First-principles data

clinoenstatite (MgSiO3) (P21/c), +1.6% biaxial strain in the (010) plane | DFT-PBEsol | CBM effective mass: 0.42 m_0
rhombohedral copper indium aluminum oxide Cu2InAlO4 (R-3m) | DFT-PBEsol | CBM effective mass: 0.53 m_0